First-principles data

Q: What does r²SCAN give for Mn<sub>3</sub>V<sub>2</sub>O<sub>8</sub> (P-1)?
A: The lowest ω<sub>opt</sub>(Γ) (< 0 if imaginary) is -46.17 1/cm.

When LiNO2 (phase not stated) is measured, the formation enthalpy is -372.4 kJ/mol (298 K).
Q: What does PBEsol give for LiNO2 (Imm2)?
A: The formation energy from the elements is -0.99 eV atom⁻¹.

In the lab, unstrained CdIn2S4 (Fd-3m) shows a smallest direct gap of 2.62 eV (300 K, absorption).
Task: estimate the PBE0+SOC result for CdIn<sub>2</sub>S<sub>4</sub> (I-42m) (+4.5% shear strain between [001] and [100]).
Answer: calculated min. direct gap 2.962 eV

Q: What does PBEsol give for Ba<sub>3</sub>SrCd<sub>2</sub>Sb<sub>4</sub> (Cm)?
A: The formation energy from the elements is -0.89 eV atom⁻¹.

Q: What does SG4 give for TiTa<sub>5</sub>Pt<sub>2</sub> (P-4m2)?
A: The formation energy from the elements is -0.49 eV atom⁻¹.

Q: What does r2SCAN+D4 give for MgCdZnSe2S (C2) (remark: doubtful: it includes the strain energy of another functional's geometry)?
A: The mixing enthalpy with respect to Imm2 MgCdZnS<sub>3</sub> and Imm2 MgCdZnSe<sub>3</sub> is 6.997 meV per atom.

Task: estimate the r²SCAN result for Zn<sub>5</sub>SeS<sub>3</sub>Te (Cm).
Answer: electron effective mass m* 0.16 m₀

Task: estimate the GFN1-xTB (tight binding) result for Ge<sub>3</sub>Si (P-4m2) (-1.5% uniaxial strain along [001]).
Answer: average volume per atom 23.6 Å³ per atom

Q: What does MS0 give for Nb<sub>3</sub>CN<sub>2</sub> (I4/mmm)?
A: The average volume per atom is 10.9 Å³ per atom.

Task: estimate the PBEsol result for Ce<sub>2</sub>N<sub>2</sub>Se (P-3m1) (remark: without LO-TO splitting).
Answer: maximum zone-center phonon frequency (no LO-TO splitting) 460 1/cm

Q: What does r²SCAN give for ZrMo<sub>2</sub>Se<sub>8</sub> (C2/m)?
A: The average DOS within approximately ±0.4 eV of the Fermi level is 0.504 states/eV per atom.

Q: What does HSE06 give for CdSn<sub>4</sub>SeTe<sub>4</sub> (I4mm)?
A: The formation energy from the elements is -0.31 eV atom⁻¹.